crystal  symmetry  system  theory  average volume per atom [Å³/atom]
Ga1 Mo4 Te8  F-43m, No. 216  (001) biaxial strain, ε = -1%  PBE  25
O3-NaCoO2  R-3m  -  PBEsol  9
Bi1 Tl1  Pm-3m, No. 221  -  LDA  29
O6 Sn5 Zn1  Cm, No. 8  -  MACE-MPA-0 (machine-learned potential)  19
Hf2 O9 Sr3 Zr1  P4/mmm, No. 123  (110) biaxial strain, ε = -0.75%  MACE-MPA-0 (machine-learned potential)  14
Hf1 Mo1 N2  Imm2, No. 44  -  PET-OMat-S (machine-learned potential)  11
C1 Si1 Sn1 Ta1  Pmm2, No. 25  -  PBE  17
ordered Sn₀.₁₂₅Si₀.₈₇₅  P-43m, No. 215  -  GFN1-xTB (tight binding)  23